First-principles data

ScZrTaO₆ (space group P4₂nm), +0.75% shear, axes [001] and [110]; DD-RSH-CAM; theoretical band gap: 5.85 eV
Mg₂Pt₂ZnIn (space group P4̄m2); HSE; theoretical band gap: 0.00 eV
Cu2RhAl3 (space group P4/mmm); WC; theoretical band gap: 0.00 eV
Ag4Ni4Bi (space group I4/mmm), on the lattice of Ag4Cd4Bi; HSE12s; theoretical band gap: 0.00 eV
Al₂V₃Mo₂ (space group C2/m), in the Hf₂V₃Mo₂ lattice; HSE; theoretical band gap: 0.00 eV
Sc₂Au₂In₃ (space group C2/m); r²SCAN; theoretical band gap: 0.00 eV
Sn₃SeTe₂ (space group I4/mmm), pressurized to 4 GPa; HSE03; theoretical band gap: 0.00 eV
Sr₂BiSbO₂S₃ (space group P1); LC-ωPBE; theoretical band gap: 6.00 eV